cubic MgInCl$_3$ (space group Pm$\bar{3}$m, cubic), neutral Cl vacancy, 40-atom cell
functional: r²SCAN+rVV10
calculated largest spacing between adjacent energy levels near the Fermi level: 2.951 eV
calculated energy gap between occupied and unoccupied states: 0.000 eV